DFT results

Compound; Space group; Theory; Remark; Energy of mixing from CoTiO3 and CoSnO3 in the R-3 structure [meV/atom]
Co2TiSnO6; R3, No. 146; PBE+rVV10L; doubtful: it includes the strain energy of another functional's geometry; 28.14